Relaxed structures from a DFT study of interstitial H near the interface of amorphous La2O3 on amorphous SiO2

They can include metastable forms and reference structures, such as a clean host or a free molecule. Learned potentials proposed many of the starting structures, and made any amorphous part.

A periodic cell (HLa36O124Si35, charge -1), relaxed in r2SCAN:
196
Lattice="11 0 0 0 11 0 0 0 26.0342" pbc="T T T"
Si 1.42 3.858 0.032
O 4.69 5.757 0.076
La 4.967 10.468 0.077
O 5.727 8.13 0.236
O 0.904 8.089 0.33
La 1.389 0.794 0.462
O 7.449 10.825 0.525
O 9.996 0.509 0.73
La 8.676 2.927 0.71
O 2.734 3.217 0.806
O 0.114 3.508 0.93
La 10.481 6.138 0.966
O 3.052 10.342 1.079
La 2.939 7.174 1.333
O 5.989 3.241 1.532
O 8.605 4.839 1.904
O 5.419 10.66 2.421
O 1.255 6.099 2.512
La 7.334 9.095 2.532
La 6.457 5.389 2.7
O 9.62 8.84 2.654
O 1.335 0.952 2.847
O 8.552 2.047 2.833
O 4.168 5.839 2.924
La 10.07 0.14 3.263
La 2.73 3.982 3.258
H 9.84 6.256 3.269
O 2.753 8.389 3.387
La 6.324 1.648 3.461
La 3.183 10.691 3.489
O 6.453 7.548 4.027
La 0.35 7.734 4.039
O 3.936 2.244 4.174
La 9.606 4.054 4.188
O 6.893 4.112 4.5
O 7.882 10.355 4.464
O 1.004 3.782 4.764
O 0.43 10.012 4.902
La 4.034 7.204 4.969
O 10.158 1.791 5.055
La 1.335 1.625 5.634
O 3.558 5.018 5.601
O 6.319 1.532 5.799
O 10.008 5.624 5.865
O 1.759 7.429 6.033
O 3.082 10.711 5.989
La 7.437 8.548 6.105
La 5.294 3.552 6.2
La 8.478 1.015 6.415
La 1.351 5.19 6.729
O 5.282 8.169 6.879
La 1.301 9.522 7.031
O 1.524 2.802 7.643
O 8.704 3.06 7.662
O 7.386 10.34 7.662
La 4.86 10.578 7.7
O 10.562 0.217 7.813
O 8.87 7.94 7.846
La 8.786 5.594 7.864
O 6.212 4.935 8.097
O 4.981 2.011 8.327
O 10.908 5.203 8.664
O 2.804 9.901 8.664
O 2.884 5.424 8.865
La 4.822 6.803 9.036
La 10.584 2.697 9.116
La 9.278 9.84 9.195
La 6.994 2.918 9.286
La 3.145 2.976 9.356
O 5.191 9.133 9.808
O 8.882 1.344 10.107
O 8.505 4.532 10.18
La 1.151 6.049 10.45
O 0.161 8.599 10.576
O 1.129 3.645 10.726
O 2.589 1.211 10.889
La 2.789 9.796 10.882
O 6.108 6.577 11.139
O 3.184 7.286 11.145
O 4.156 3.797 11.531
O 8.487 9.814 11.469
O 6.505 2.379 11.617
La 6.342 8.86 11.695
La 8.016 5.342 12.154
La 8.51 1.135 12.28
Si 5.362 3.166 12.436
O 4.784 10.531 12.447
La 1.972 2.569 12.554
O 10.626 6.233 12.663
La 10.284 8.747 12.683
La 4.237 6.098 12.772
O 0.001 1.437 13.063
O 1.555 9.72 13.119
O 5.977 4.431 13.226
O 1.926 5.049 13.203
O 8.841 3.359 13.281
O 4.575 2.081 13.414
O 8.17 7.595 13.386
Si 4.722 0.475 13.726
Si 0.553 5.612 13.838
O 5.655 7.703 13.917
O 9.503 10.67 14.095
Si 10.598 0.772 14.496
O 3.353 0.199 14.557
O 6.118 0.325 14.595
Si 7.11 7.733 14.608
Si 2.057 10.207 14.556
O 10.753 4.49 14.718
Si 9.459 3.483 14.753
O 0.937 6.841 14.902
O 0.883 0.104 15.274
O 9.947 2.04 15.344
O 3.509 6.342 15.418
O 2.51 8.892 15.413
O 7.34 9.122 15.432
O 8.282 4.082 15.722
O 7.397 6.567 15.711
Si 2.214 7.351 15.747
Si 6.692 10.51 15.889
O 5.631 4.728 16.186
Si 7.227 5.118 16.372
Si 4.22 5.391 16.585
O 7.786 0.378 16.715
O 3.093 4.277 16.932
O 5.415 10.251 16.858
O 2.065 7.288 17.365
O 0.941 2.875 17.726
O 4.464 6.375 17.851
O 7.572 5.149 17.971
Si 8.26 1.129 18.057
O 9.87 1.312 18.147
O 7.539 2.571 18.189
Si 2.359 3.516 18.158
Si 3.322 7.401 18.399
Si 5.171 9.866 18.399
O 3.904 8.885 18.499
O 3.386 2.358 18.614
Si 10.732 2.539 18.762
O 9.731 3.812 18.928
Si 8.106 3.926 18.888
O 6.524 9.148 18.98
O 4.824 0.209 19.239
O 7.835 0.333 19.392
O 1.953 4.532 19.362
Si 3.752 1.286 19.765
O 2.863 6.925 19.846
Si 7.583 9.868 19.986
O 2.417 0.508 20.239
O 0.374 2.173 20.214
O 9.034 9.163 20.199
O 7.554 4.052 20.397
Si 2.497 5.511 20.526
O 4.385 2.141 20.991
Si 1.089 0.977 21.057
O 3.833 4.793 21.075
O 0.021 10.779 21.092
O 0.337 8.19 21.189
Si 10.248 9.382 21.284
O 6.775 9.995 21.371
O 1.46 5.897 21.716
Si 4.362 3.5 21.867
Si 7.411 3.81 21.984
Si 1.327 7.447 22.248
O 2.866 8.021 22.262
O 7.991 2.357 22.442
O 5.837 3.83 22.397
O 1.61 1.474 22.505
O 9.537 9.42 22.719
O 8.107 5.016 22.769
Si 6.295 10.011 22.884
O 4.747 9.613 23.132
O 3.43 3.296 23.174
O 6.378 0.5 23.502
Si 3.865 8.288 23.491
O 0.791 7.722 23.738
O 7.189 8.983 23.747
Si 7.546 1.605 23.825
Si 2.431 2.114 23.758
O 4.913 7.114 23.844
O 9.053 7.116 23.93
Si 8.784 8.685 23.926
Si 8.38 5.666 24.232
O 8.803 0.811 24.479
O 3.376 1.253 24.739
O 1.321 2.867 24.699
O 0.967 10.266 24.75
O 3.011 8.567 24.847
O 6.948 2.637 24.881
O 6.972 5.994 25.005
Si 1.302 8.742 24.959
O 9.308 4.817 25.178
Si 5.606 6.822 25.318
O 9.229 9.304 25.344
La 4.854 3.48 25.689
O 1.573 5.413 25.805
Si 8.882 10.832 25.827

A periodic cell (HLa36O124Si35, charge -1), relaxed in r2SCAN:
196
Lattice="11 0 0 0 11 0 0 0 26.0342" pbc="T T T"
O 5.62 8.146 0.141
Si 1.358 3.837 0.194
O 0.821 8.147 0.299
La 1.181 0.759 0.418
O 7.224 10.947 0.446
O 9.788 0.424 0.839
La 8.537 2.995 0.83
La 10.302 6.295 0.808
O 2.739 3.33 0.933
O 0.051 3.312 1
O 2.876 10.3 0.984
O 6.146 3.347 1.42
La 2.734 7.005 1.395
O 8.765 5.028 2.148
La 7.001 9.152 2.35
O 5.23 10.617 2.337
O 0.737 5.98 2.632
O 9.329 8.009 2.623
O 1.131 0.705 2.725
O 4.178 5.968 2.88
O 8.529 2.144 2.967
La 6.54 5.424 2.981
H 8.919 7.281 3.125
La 9.988 0.169 3.362
La 3.237 3.856 3.416
O 2.503 8.212 3.414
La 3.032 10.54 3.382
La 6.246 1.579 3.508
La 10.231 4.02 3.938
O 6.314 7.718 3.94
O 5.579 3.762 4.061
O 3.623 1.724 4.194
O 7.801 10.363 4.197
La 0.366 7.561 4.343
O 1.432 3.66 4.81
O 10.382 1.822 4.998
La 4.06 7.332 5.027
O 0.192 9.846 5.001
O 10.502 5.641 5.62
La 1.582 1.541 5.682
O 3.788 5.148 5.747
O 6.502 1.706 5.772
O 3.112 10.383 5.937
La 7.463 8.584 5.997
O 1.883 7.424 6.216
La 8.62 1.14 6.405
La 5.559 3.751 6.383
La 1.626 5.1 6.809
O 5.37 8.213 6.905
La 1.335 9.517 7.137
O 7.503 10.398 7.584
O 1.68 2.72 7.691
O 8.812 3.081 7.686
La 8.957 5.602 7.67
O 9.009 7.941 7.684
La 4.932 10.55 7.723
O 10.599 0.284 7.844
O 6.396 5.011 8.279
O 5.149 2.011 8.387
O 0.04 5.169 8.61
O 2.82 10.257 8.702
O 3.032 5.322 8.935
La 10.696 2.685 9.137
La 4.941 6.764 9.057
La 9.3 9.851 9.13
La 3.269 2.837 9.437
La 7.139 2.963 9.373
O 5.21 9.15 9.78
O 8.961 1.37 10.138
O 8.662 4.572 10.215
La 1.25 5.981 10.452
O 0.267 8.665 10.526
O 1.206 3.619 10.76
La 2.819 9.805 10.894
O 2.671 1.202 11.047
O 3.241 7.282 11.134
O 6.173 6.608 11.172
O 8.534 9.812 11.42
O 4.214 3.801 11.589
O 6.564 2.381 11.667
La 6.388 8.888 11.694
La 8.107 5.374 12.157
La 8.573 1.131 12.297
O 4.827 10.543 12.439
Si 5.429 3.179 12.487
La 2.025 2.596 12.639
La 10.343 8.764 12.628
O 10.662 6.251 12.662
La 4.303 6.114 12.775
O 0.055 1.421 13.077
O 1.599 9.692 13.135
O 1.968 5.087 13.192
O 8.895 3.358 13.282
O 6.05 4.454 13.255
O 8.214 7.659 13.383
O 4.641 2.092 13.467
Si 4.764 0.475 13.725
Si 0.591 5.629 13.835
O 5.694 7.748 13.917
O 9.554 10.65 14.097
Si 10.647 0.755 14.506
O 3.394 0.189 14.555
O 6.163 0.294 14.584
Si 7.152 7.758 14.606
Si 2.103 10.191 14.566
O 10.81 4.482 14.706
Si 9.511 3.477 14.752
O 0.967 6.846 14.91
O 0.931 0.09 15.288
O 9.995 2.031 15.347
O 3.542 6.322 15.427
O 2.562 8.88 15.43
O 7.365 9.111 15.495
O 8.335 4.076 15.727
O 7.436 6.55 15.663
Si 2.249 7.339 15.752
Si 6.714 10.513 15.902
O 5.669 4.718 16.189
Si 7.266 5.116 16.351
Si 4.252 5.368 16.591
O 7.805 0.405 16.704
O 3.133 4.241 16.942
O 5.428 10.301 16.872
O 2.086 7.257 17.367
O 0.944 2.867 17.733
O 4.487 6.349 17.862
Si 8.257 1.163 18.047
O 7.611 5.185 17.951
O 9.866 1.322 18.163
O 7.551 2.613 18.17
Si 2.358 3.515 18.166
Si 3.344 7.382 18.395
Si 5.154 9.881 18.398
O 3.91 8.873 18.464
O 3.352 2.354 18.68
Si 10.735 2.546 18.772
O 9.748 3.83 18.93
Si 8.126 3.961 18.874
O 6.507 9.171 18.99
O 4.762 0.193 19.266
O 1.928 4.565 19.332
O 7.791 0.383 19.376
Si 3.705 1.267 19.82
O 2.897 6.925 19.853
Si 7.542 9.928 19.99
O 0.354 2.177 20.233
O 8.986 9.234 20.244
O 2.37 0.5 20.32
O 7.568 4.095 20.382
Si 2.478 5.518 20.513
O 4.353 2.108 21.049
Si 1.045 1.002 21.125
O 3.777 4.757 21.08
O 0.248 8.205 21.187
O 10.967 10.812 21.223
Si 10.182 9.41 21.347
O 6.715 10.089 21.357
O 1.432 5.924 21.688
Si 4.339 3.49 21.887
Si 7.399 3.834 21.96
Si 1.261 7.468 22.218
O 2.761 8.13 22.192
O 7.988 2.384 22.418
O 5.824 3.849 22.356
O 1.557 1.562 22.556
O 8.077 5.042 22.773
O 9.47 9.353 22.784
Si 6.216 10.097 22.859
O 4.653 9.726 23.08
O 3.442 3.313 23.226
Si 3.78 8.381 23.403
O 6.334 0.575 23.495
O 4.837 7.21 23.713
O 0.744 7.678 23.729
O 7.071 9.027 23.71
Si 7.519 1.667 23.815
Si 2.4 2.173 23.812
Si 8.639 8.693 23.978
O 8.873 7.118 24.111
Si 8.188 5.643 24.274
O 8.759 0.851 24.49
O 0.821 10.259 24.667
O 3.311 1.253 24.77
O 6.945 2.732 24.84
O 1.333 2.927 24.79
O 2.939 8.637 24.775
O 6.713 5.893 24.942
Si 1.236 8.759 24.914
Si 5.408 6.851 25.229
O 9.096 4.818 25.268
O 9.024 9.331 25.409
La 4.872 3.58 25.706
Si 8.694 10.882 25.837
O 4.363 5.839 25.909
O 1.366 5.405 25.954
La 4.731 10.495 25.967

A periodic cell (HLa36O124Si35, charge +1), relaxed in r2SCAN:
196
Lattice="11 0 0 0 11 0 0 0 26.0342" pbc="T T T"
Si 1.436 3.844 0.017
O 4.644 5.774 0.09
O 5.659 8.156 0.25
O 0.902 8.123 0.351
La 1.284 0.836 0.46
O 7.334 10.889 0.539
O 9.905 0.422 0.849
La 8.665 2.979 0.76
O 2.742 3.229 0.818
La 10.477 6.186 0.759
O 0.103 3.445 0.851
O 2.943 10.41 1.094
La 2.876 7.08 1.377
O 6.12 3.286 1.487
O 8.801 5.009 2.187
La 7.055 9.091 2.407
O 5.306 10.607 2.438
O 1.034 6.037 2.537
O 9.364 7.852 2.515
La 6.418 5.35 2.695
H 8.967 7.02 2.831
O 1.26 0.991 2.903
O 8.582 2.099 2.858
O 4.096 5.725 2.928
La 10.034 0.163 3.335
La 2.657 3.85 3.311
La 6.298 1.604 3.411
O 2.747 8.294 3.404
La 3.066 10.655 3.505
O 6.386 7.528 3.947
O 4.02 2.214 4.088
La 0.369 7.529 4.194
La 9.548 3.954 4.27
O 7.925 10.242 4.255
O 6.912 4.119 4.499
O 0.339 9.783 4.791
O 0.959 3.707 4.903
La 4.066 7.138 4.969
O 10.097 1.685 5.063
O 3.57 4.928 5.613
O 9.974 5.891 5.587
O 6.368 1.484 5.715
La 1.233 1.568 5.853
La 7.469 8.57 6.031
O 2.952 10.752 5.998
O 1.844 7.358 6.062
La 5.333 3.517 6.188
La 8.463 1.065 6.545
La 1.458 5.145 6.803
O 5.306 8.213 6.808
La 1.298 9.437 7.056
O 8.743 3.18 7.551
O 7.376 10.312 7.599
O 10.624 0.154 7.672
La 4.872 10.537 7.711
O 1.48 2.825 7.767
La 8.806 5.668 7.79
O 8.902 7.976 7.797
O 6.276 4.991 8.056
O 5.021 2.042 8.28
O 10.92 5.302 8.626
O 2.817 9.813 8.653
O 2.917 5.431 8.854
La 4.848 6.838 9.051
La 9.324 9.835 9.178
La 10.549 2.9 9.254
La 7.003 3.01 9.272
La 3.178 2.977 9.406
O 5.236 9.162 9.766
O 8.848 1.379 9.996
O 8.603 4.539 10.136
La 1.197 6.133 10.47
O 0.163 8.625 10.524
O 1.157 3.722 10.757
O 2.609 1.247 10.909
La 2.813 9.835 10.896
O 6.153 6.598 11.101
O 3.225 7.322 11.131
O 8.509 9.846 11.418
O 4.166 3.839 11.54
O 6.522 2.444 11.573
La 6.372 8.883 11.691
La 8.047 5.38 12.141
La 8.511 1.163 12.227
Si 5.386 3.208 12.428
O 4.821 10.568 12.41
La 1.998 2.617 12.603
O 10.664 6.282 12.639
La 10.291 8.78 12.676
La 4.257 6.131 12.806
O 0.011 1.471 12.999
O 1.57 9.711 13.089
O 8.85 3.382 13.232
O 6.009 4.477 13.205
O 1.954 5.098 13.199
O 4.615 2.11 13.396
O 8.188 7.619 13.353
Si 4.745 0.498 13.704
Si 0.574 5.654 13.832
O 5.684 7.735 13.889
O 9.502 10.713 14.02
Si 10.604 0.807 14.438
O 3.351 0.227 14.495
Si 2.065 10.222 14.526
O 6.125 0.333 14.583
Si 7.137 7.758 14.594
Si 9.462 3.51 14.714
O 10.76 4.512 14.668
O 0.946 6.87 14.906
O 0.883 0.131 15.211
O 9.956 2.065 15.291
O 3.522 6.378 15.42
O 2.514 8.923 15.402
O 7.377 9.151 15.399
O 8.283 4.105 15.676
O 7.422 6.586 15.683
Si 2.223 7.383 15.757
Si 6.705 10.523 15.882
O 5.641 4.767 16.17
Si 7.24 5.14 16.355
Si 4.23 5.42 16.591
O 7.791 0.399 16.703
O 5.431 10.232 16.841
O 3.102 4.305 16.93
O 2.076 7.319 17.372
O 0.959 2.891 17.719
O 7.599 5.166 17.948
O 4.472 6.396 17.861
Si 8.273 1.149 18.044
O 9.883 1.331 18.118
O 7.555 2.593 18.177
Si 2.369 3.543 18.158
Si 3.33 7.421 18.414
Si 5.18 9.879 18.392
O 3.911 8.905 18.511
O 3.399 2.393 18.622
Si 10.747 2.549 18.747
O 9.752 3.826 18.917
Si 8.131 3.945 18.871
O 6.53 9.171 18.992
O 4.836 0.236 19.209
O 7.857 0.356 19.384
O 1.953 4.557 19.364
Si 3.761 1.298 19.751
O 2.876 6.941 19.864
Si 7.577 9.904 19.995
O 2.426 0.512 20.223
O 0.378 2.168 20.203
O 9.012 9.187 20.26
O 7.589 4.072 20.39
Si 2.5 5.525 20.534
Si 1.1 0.978 21.042
O 4.395 2.133 20.995
O 3.821 4.788 21.097
O 0.031 10.782 21.133
O 0.303 8.188 21.227
Si 10.235 9.399 21.325
O 6.752 10.069 21.373
O 1.481 5.919 21.743
Si 4.383 3.495 21.859
Si 7.431 3.836 21.969
Si 1.319 7.465 22.263
O 2.837 8.098 22.268
O 5.859 3.839 22.381
O 1.639 1.477 22.492
O 8.025 2.398 22.472
O 8.096 5.064 22.768
O 9.551 9.424 22.784
Si 6.299 10.047 22.888
O 3.498 3.266 23.205
O 4.745 9.668 23.172
O 6.419 0.518 23.549
Si 3.841 8.347 23.488
Si 2.456 2.102 23.742
O 7.166 8.963 23.717
Si 7.562 1.657 23.849
O 0.806 7.725 23.776
O 4.853 7.147 23.855
Si 8.755 8.696 23.96
O 9.049 7.124 24.057
Si 8.308 5.684 24.242
O 8.812 0.895 24.573
O 1.36 2.88 24.677
O 3.36 1.222 24.756
O 0.9 10.293 24.78
O 6.953 2.696 24.894
O 3.005 8.656 24.861
O 6.9 6.013 25.008
Si 1.294 8.78 24.972
O 9.19 4.808 25.223
Si 5.54 6.851 25.322
O 9.121 9.332 25.4
La 4.867 3.51 25.66
O 1.573 5.41 25.811
Si 8.785 10.863 25.872
La 4.791 10.501 26.022

A periodic cell (HLa36O124Si35, charge +1), relaxed in r2SCAN:
196
Lattice="11 0 0 0 11 0 0 0 26.0342" pbc="T T T"
Si 1.406 3.894 0.059
O 4.718 5.665 0.133
La 4.93 10.421 0.076
O 5.73 8.05 0.33
O 0.974 8.199 0.364
La 1.373 0.882 0.484
O 7.482 10.724 0.579
La 8.788 2.953 0.697
O 10.014 0.42 0.796
O 2.76 3.313 0.815
La 10.367 6.423 0.849
O 0.158 3.339 0.934
O 3.057 10.526 1.122
O 6.038 3.087 1.409
La 2.851 7.056 1.416
O 8.724 4.942 2.124
O 9.481 8.242 2.444
La 7.294 8.943 2.4
O 5.444 10.511 2.411
La 6.294 5.126 2.473
O 0.925 6.188 2.591
O 8.603 2.046 2.791
O 1.298 0.97 3.016
O 4.057 5.663 2.968
La 10.059 0.047 3.281
La 2.578 3.789 3.338
La 6.375 1.497 3.368
O 3.107 8.351 3.356
La 3.197 10.68 3.523
O 4.035 2.215 4.074
O 6.698 7.153 4.086
La 9.379 3.909 4.215
La 10.935 7.474 4.233
O 7.929 10.172 4.31
O 6.84 3.939 4.351
H 7.459 6.617 4.403
O 0.803 3.794 4.919
O 0.197 9.697 4.863
O 10.019 1.638 5.024
La 4.005 7.066 4.988
O 9.258 6.104 5.442
O 3.527 4.83 5.616
O 6.322 1.357 5.707
La 1.131 1.538 5.83
O 1.752 7.289 5.959
O 2.875 10.757 6.009
La 5.301 3.394 6.104
La 7.558 8.581 6.166
La 8.446 1.03 6.538
La 1.505 5.106 6.834
O 5.33 8.212 6.768
La 1.272 9.369 7.009
O 8.695 3.171 7.527
O 10.646 0.203 7.658
O 7.398 10.309 7.696
La 4.852 10.49 7.715
O 1.48 2.81 7.751
La 8.705 5.668 7.822
O 8.98 7.995 7.916
O 6.251 4.973 8.082
O 5.004 1.997 8.262
O 10.879 5.295 8.572
O 2.83 9.617 8.623
O 2.892 5.424 8.849
La 4.82 6.836 9.076
La 10.532 2.895 9.215
La 9.386 9.886 9.242
La 6.973 2.984 9.259
La 3.172 2.946 9.382
O 5.247 9.136 9.768
O 8.872 1.377 10.017
O 8.574 4.52 10.141
La 1.167 6.114 10.459
O 0.219 8.688 10.585
O 1.138 3.717 10.732
O 2.567 1.213 10.854
La 2.736 9.787 10.878
O 6.128 6.596 11.115
O 3.193 7.285 11.132
O 4.155 3.815 11.515
O 8.515 9.85 11.456
O 6.513 2.42 11.567
La 6.362 8.889 11.699
La 8.026 5.372 12.142
La 8.516 1.175 12.247
Si 5.372 3.187 12.412
O 4.774 10.536 12.422
La 1.988 2.596 12.569
O 10.658 6.275 12.625
La 10.286 8.782 12.726
La 4.245 6.115 12.813
O 0.006 1.485 13.027
O 1.555 9.733 13.109
O 5.988 4.456 13.194
O 1.935 5.068 13.202
O 8.83 3.39 13.257
O 4.594 2.09 13.375
O 8.182 7.603 13.372
Si 4.724 0.482 13.705
Si 0.561 5.649 13.827
O 5.675 7.716 13.896
O 9.499 10.726 14.047
O 3.341 0.239 14.521
Si 10.599 0.821 14.468
Si 2.055 10.236 14.546
O 6.109 0.324 14.579
Si 7.125 7.749 14.606
Si 9.445 3.524 14.737
O 10.731 4.539 14.685
O 0.941 6.884 14.88
O 0.874 0.14 15.24
O 9.95 2.082 15.313
O 3.506 6.379 15.417
O 2.509 8.929 15.408
O 7.362 9.149 15.4
O 8.266 4.108 15.704
O 7.409 6.59 15.711
Si 2.211 7.389 15.75
Si 6.701 10.527 15.883
O 5.622 4.773 16.173
Si 7.219 5.143 16.378
Si 4.215 5.431 16.597
O 7.798 0.411 16.682
O 3.087 4.322 16.948
O 5.447 10.248 16.869
O 2.058 7.325 17.364
O 0.929 2.946 17.731
O 4.459 6.419 17.857
Si 8.27 1.149 18.035
O 7.557 5.158 17.977
O 9.877 1.351 18.113
O 7.532 2.582 18.187
Si 2.36 3.548 18.171
Si 3.312 7.441 18.406
Si 5.179 9.885 18.416
O 3.896 8.924 18.503
O 3.371 2.361 18.584
Si 10.725 2.574 18.756
O 9.713 3.834 18.948
Si 8.09 3.934 18.896
O 6.513 9.159 19.034
O 4.835 0.238 19.239
O 7.864 0.332 19.362
O 1.994 4.535 19.413
Si 3.755 1.313 19.75
O 2.847 6.964 19.852
Si 7.603 9.888 19.997
O 0.367 2.185 20.202
O 9.046 9.167 20.219
O 2.431 0.537 20.261
O 7.534 4.042 20.413
Si 2.531 5.548 20.55
Si 1.087 1 21.05
O 4.393 2.195 20.958
O 3.899 4.871 21.091
O 0.033 10.791 21.102
O 0.363 8.202 21.222
Si 10.268 9.391 21.288
O 6.837 10.073 21.407
Si 4.383 3.54 21.845
O 1.511 5.924 21.765
Si 7.423 3.776 21.994
Si 1.36 7.477 22.279
O 2.9 8.053 22.297
O 8.019 2.321 22.445
O 5.853 3.797 22.445
O 1.581 1.514 22.509
O 9.568 9.414 22.736
O 8.131 4.968 22.803
Si 6.345 10.024 22.91
O 3.426 3.337 23.142
O 4.803 9.611 23.16
Si 3.899 8.307 23.52
O 6.418 0.492 23.596
Si 2.411 2.172 23.733
Si 7.601 1.601 23.85
O 0.845 7.784 23.783
O 7.221 8.965 23.763
O 4.893 7.099 23.918
Si 8.815 8.664 23.923
O 9.078 7.089 23.96
Si 8.377 5.646 24.246
O 8.842 0.809 24.551
O 3.37 1.333 24.735
O 1.342 2.963 24.688
O 1.012 10.353 24.775
O 7.046 2.677 24.886
O 3.072 8.654 24.888
O 6.977 5.977 25.036
Si 1.364 8.832 24.977
O 9.303 4.846 25.249
Si 5.595 6.77 25.371
O 9.272 9.263 25.353
La 4.851 3.384 25.541
O 1.454 5.47 25.914
Si 8.907 10.782 25.859

A periodic cell (HLa36O124Si35, charge -1), relaxed in r2SCAN:
196
Lattice="11 0 0 0 11 0 0 0 26.0342" pbc="T T T"
La 4.845 10.485 -0.001
Si 1.29 3.924 0.227
O 5.724 8.136 0.172
O 0.886 8.226 0.297
La 1.25 0.825 0.425
O 7.31 10.959 0.509
O 9.869 0.49 0.79
La 8.544 3.054 0.815
O 2.72 3.518 0.949
La 10.165 6.578 0.898
O 2.956 10.387 0.988
O 0.062 3.273 1.069
O 6.103 3.389 1.425
La 2.664 6.931 1.403
O 8.725 5.072 2.163
La 7.194 9.097 2.421
O 5.311 10.586 2.363
O 0.62 6.028 2.636
O 9.475 8.386 2.624
O 1.186 0.731 2.755
O 8.541 2.147 2.929
O 4.191 5.968 2.894
La 6.532 5.468 3.023
La 10.031 0.087 3.274
La 3.319 3.826 3.421
O 2.429 8.199 3.384
La 3.084 10.497 3.367
La 6.303 1.55 3.504
La 10.305 3.994 3.796
O 6.313 7.723 4.002
O 5.654 3.763 4.087
O 3.665 1.689 4.263
La 0.211 7.62 4.283
O 7.847 10.403 4.312
O 1.451 3.64 4.735
O 10.378 1.818 4.943
La 3.984 7.39 5.043
O 0.325 9.961 5.026
H 7.335 5.486 5.508
O 10.369 5.591 5.527
La 1.539 1.499 5.59
O 3.773 5.147 5.723
O 6.562 1.752 5.766
O 3.312 10.059 5.876
La 7.463 8.51 6.031
O 1.804 7.388 6.214
La 8.645 1.057 6.333
La 5.539 3.741 6.389
La 1.594 5.068 6.739
O 5.394 8.086 6.967
La 1.387 9.499 7.092
O 1.665 2.689 7.605
O 8.81 3.053 7.629
La 8.946 5.539 7.633
O 9.053 7.898 7.638
O 7.493 10.332 7.556
La 4.946 10.496 7.686
O 10.598 0.278 7.819
O 6.422 4.984 8.246
O 5.139 2.012 8.324
O 0.025 5.113 8.558
O 2.812 10.48 8.639
O 3.02 5.237 8.874
La 4.917 6.701 9.04
La 10.689 2.621 9.052
La 9.339 9.826 9.104
La 7.142 2.918 9.328
La 3.225 2.7 9.385
O 5.11 9.135 9.763
O 8.951 1.339 10.091
O 8.64 4.552 10.183
La 1.275 5.877 10.402
O 0.279 8.753 10.463
O 1.198 3.545 10.712
La 2.803 9.801 10.822
O 2.68 1.153 11.081
O 6.17 6.599 11.143
O 3.222 7.216 11.073
O 8.524 9.791 11.374
O 4.199 3.769 11.52
O 6.552 2.347 11.617
La 6.375 8.876 11.652
La 8.099 5.363 12.122
La 8.57 1.12 12.256
Si 5.412 3.155 12.425
O 4.833 10.52 12.418
La 2.02 2.577 12.627
O 10.66 6.251 12.617
La 10.348 8.763 12.579
La 4.3 6.098 12.743
O 0.04 1.408 13.038
O 1.959 5.073 13.136
O 1.604 9.676 13.083
O 6.032 4.434 13.191
O 8.87 3.343 13.258
O 4.632 2.079 13.423
O 8.215 7.67 13.355
Si 4.758 0.464 13.695
Si 0.588 5.623 13.789
O 5.697 7.739 13.879
O 9.542 10.639 14.057
O 3.382 0.186 14.517
Si 10.635 0.743 14.469
Si 2.1 10.177 14.517
O 6.145 0.299 14.575
Si 7.152 7.766 14.577
Si 9.504 3.469 14.721
O 10.806 4.47 14.652
O 0.973 6.827 14.873
O 0.92 0.067 15.239
O 9.997 2.023 15.313
O 3.544 6.308 15.396
O 2.567 8.866 15.376
O 7.344 9.117 15.478
O 7.446 6.555 15.631
O 8.346 4.082 15.708
Si 2.254 7.33 15.715
Si 6.723 10.534 15.891
O 5.681 4.728 16.171
Si 7.279 5.127 16.333
Si 4.264 5.378 16.576
O 7.838 0.438 16.652
O 3.151 4.254 16.949
O 5.471 10.349 16.909
O 2.094 7.271 17.331
O 0.956 2.893 17.736
O 4.499 6.381 17.829
O 7.621 5.203 17.934
Si 8.274 1.189 18.007
O 9.881 1.353 18.149
O 7.564 2.638 18.153
Si 2.372 3.536 18.175
Si 3.351 7.41 18.362
O 3.913 8.903 18.428
Si 5.164 9.908 18.424
O 3.358 2.37 18.691
Si 10.744 2.574 18.773
O 9.755 3.858 18.924
Si 8.133 3.984 18.868
O 6.493 9.182 19.05
O 4.756 0.207 19.304
O 7.79 0.394 19.317
O 1.941 4.589 19.338
Si 3.71 1.299 19.848
O 2.899 6.961 19.82
Si 7.564 9.966 19.992
O 0.356 2.213 20.238
O 9.015 9.28 20.232
O 2.375 0.544 20.363
O 7.579 4.123 20.38
Si 2.492 5.562 20.503
O 4.36 2.159 21.062
O 3.805 4.816 21.063
Si 1.048 1.059 21.158
O 0.284 8.263 21.181
Si 10.203 9.454 21.347
O 10.97 10.868 21.256
O 6.793 10.198 21.38
O 1.449 5.973 21.68
Si 4.346 3.55 21.888
Si 7.411 3.863 21.962
Si 1.293 7.519 22.215
O 2.804 8.15 22.181
O 7.983 2.404 22.413
O 5.835 3.897 22.361
O 1.553 1.642 22.583
O 8.111 5.043 22.797
O 9.476 9.371 22.773
Si 6.229 10.178 22.859
O 4.671 9.779 23.017
O 3.429 3.405 23.217
Si 3.822 8.435 23.387
O 6.303 0.646 23.524
O 4.896 7.284 23.716
O 0.782 7.751 23.724
O 7.079 9.129 23.741
Si 7.523 1.707 23.823
Si 2.398 2.267 23.836
Si 8.639 8.742 23.975
O 8.822 7.163 24.102
Si 8.193 5.668 24.292
O 8.752 0.861 24.476
O 0.883 10.332 24.663
O 3.334 1.378 24.803
O 1.325 3.017 24.815
O 2.993 8.7 24.761
O 6.98 2.785 24.851
O 6.698 5.869 24.944
Si 1.292 8.83 24.908
Si 5.429 6.88 25.233
O 9.115 4.917 25.33
O 9.078 9.357 25.402
La 4.862 3.625 25.688
Si 8.752 10.911 25.839
O 4.339 5.895 25.883
O 1.187 5.488 25.998
